DFT results

Cd$_2$Sn$_2$As$_3$N in C2
functional: r2SCAN
magnetic moment: 0.00 μB per atom

Li$_2$CaZn$_4$ in I4/mmm
functional: r2SCAN
magnetic moment: 0.00 μB per atom

Cr$_2$Mn$_3$Ga in P$\bar{3}$m1
functional: r2SCAN
magnetic moment: 0.78 μB per atom

Y$_3$InO$_6$ in Ia$\bar{3}$
functional: r2SCAN
magnetic moment: 0.00 μB per atom

Fe$_3$In in Pmmn
functional: r2SCAN
magnetic moment: 2.01 μB per atom

LaAu$_4$In$_2$ in I4/mmm
functional: r2SCAN
magnetic moment: 0.00 μB per atom

Ge(TeO3)2 in P21/c
functional: r2SCAN
magnetic moment: 0.00 μB per atom

Ba$_2$CaO$_3$ in P$\bar{3}$m1
functional: r2SCAN
magnetic moment: 0.00 μB per atom

wurtzite-derived Zn$_2$PN$_3$
functional: r2SCAN
magnetic moment: 0.00 μB per atom

Ti$_5$Si$_2$Sb$_2$ in Cmce
functional: r2SCAN+rVV10
magnetic moment: 0.00 μB per atom

La2Ir2Si in C2/c
functional: r2SCAN
magnetic moment: 0.00 μB per atom

Zr$_3$AlN in Cmcm
functional: r2SCAN
magnetic moment: 0.00 μB per atom

Ta$_2$Ni$_9$Be in P4/mmm
functional: r2SCAN
magnetic moment: 0.00 μB per atom

CoIn$_3$ in P4$_2$/mnm
functional: r2SCAN
magnetic moment: 0.00 μB per atom

Cu3Sn in P63/mmc
functional: r2SCAN
magnetic moment: 0.00 μB per atom

Sc$_4$C$_2$S in Cmcm
functional: r2SCAN
magnetic moment: 0.00 μB per atom

orthorhombic Fe$_3$B
functional: r2SCAN
magnetic moment: 1.79 μB per atom

ordered NiGe$_{0.125}$Si$_{0.875}$ in P$\bar{1}$
functional: r2SCAN
magnetic moment: 0.00 μB per atom

Er$_2$MgSi$_2$ in P4/mbm
functional: r2SCAN
remark: 4f moments left out
magnetic moment: 0.00 μB per atom

La2Ni16Ga in R3m
functional: r2SCAN
magnetic moment: 0.36 μB per atom

FeCo$_2$Sn$_3$ in Pmma
functional: r2SCAN
magnetic moment: 0.00 μB per atom

Tm$_2$FeAl$_3$ in P6$_3$/mmc
functional: r2SCAN
remark: 4f moments left out
magnetic moment: 0.00 μB per atom

brannerite-type CdV$_2$O$_6$ in C2/m
functional: r2SCAN
magnetic moment: 0.00 μB per atom

RbScO$_2$ in P6$_3$/mmc
functional: r2SCAN
magnetic moment: 0.00 μB per atom